First-principles data

* anti-CdI2-type ditantalum carbide, neutral missing C atom, carbon-rich environment: r2SCAN meta-GGA E_f 3.52 eV
* VMo2O6 (#136), neutral missing vanadium atom, vanadium-rich environment: r²SCAN+U E_f 5.50 eV
* Li2CdGeS4 (#31), neutral missing Cd atom, cadmium-rich environment: r2SCAN meta-GGA E_f 3.81 eV
* praseodymium orthoaluminate (#167), neutral missing O atom, oxygen-rich environment: r²SCAN+rVV10 E_f 6.95 eV
* ScSbSe3 (#62), neutral missing Sb atom, antimony-rich environment: r²SCAN+rVV10 E_f 2.45 eV
* Hf2GaGe (#11), neutral missing Hf atom, hafnium-rich environment: r2SCAN meta-GGA E_f 3.06 eV
* kesterite copper zinc tin selenide, neutral missing Zn atom, zinc-rich environment: r2SCAN meta-GGA E_f 1.55 eV
* ordered Mg0.25Zn0.75Se (#121), neutral missing Se atom, selenium-rich environment: r²SCAN+rVV10 E_f 3.92 eV
* Sr5Ti2N6 (#15), neutral missing N atom, nitrogen-rich environment: r2SCAN meta-GGA E_f 3.44 eV
* LuWO4 (#13), neutral missing O atom, oxygen-rich environment: r²SCAN+U E_f 5.51 eV
* HgCd2S3 (#9), neutral missing Hg atom, mercury-rich environment: r2SCAN meta-GGA E_f 2.74 eV
* CeMoN2 (#62), neutral missing N atom, nitrogen-rich environment: r2SCAN meta-GGA E_f 2.67 eV
* BaPt2SnBi (P21/m), neutral Sn vacancy, Sn-rich: r²SCAN+rVV10 E_f 2.31 eV
* ZrAl3-type MnPd3, neutral missing Mn atom, manganese-rich environment: r2SCAN meta-GGA E_f 2.72 eV
* K3SbTe3 (#198), neutral missing Sb atom, antimony-rich environment: r²SCAN+rVV10 E_f 1.84 eV
* Mn2Ti3O8 (#12), neutral missing O atom, oxygen-rich environment: r2SCAN meta-GGA E_f 5.47 eV
* CdSiN2 (#33), neutral missing Si atom, silicon-rich environment: r2SCAN meta-GGA E_f 10.12 eV
* Mn5Al (#65), neutral missing Mn atom, manganese-rich environment: r2SCAN meta-GGA E_f 1.50 eV
* Ba2W2N5 (#12), neutral missing Ba atom, barium-rich environment: r2SCAN meta-GGA E_f 1.93 eV
* Tb2Ir2Hg (#15), neutral missing Tb atom, terbium-rich environment: r2SCAN meta-GGA E_f 3.98 eV
* Ti4CuO2 (#63), neutral missing O atom, oxygen-rich environment: r2SCAN meta-GGA E_f 5.61 eV
* Si2Se (Cmcm), neutral Se vacancy, Se-rich: r2SCAN meta-GGA E_f 2.58 eV
* SrZnSnSe4 (#43), neutral missing Zn atom, zinc-rich environment: r2SCAN meta-GGA E_f 3.31 eV
* lead oxymolybdate (#12), neutral missing O atom, oxygen-rich environment: r²SCAN+rVV10 E_f 4.07 eV